Calculated properties

DFT-PBEsol run on Ti2MoGe2 (P4/mbm) finished: Poisson's ratio (Hill average) = 0.275, longitudinal speed of sound in a polycrystal = 6.318 km/s, transverse speed of sound in a polycrystal = 3.520 km/s, elastic Debye temperature = 470.6 K
optB88-vdW run on LiTiRhPb (F4̄3m, no. 216) finished: Poisson's ratio (Hill average) = 0.354, longitudinal speed of sound in a polycrystal = 4.183 km/s, transverse speed of sound in a polycrystal = 1.988 km/s, elastic Debye temperature = 260.2 K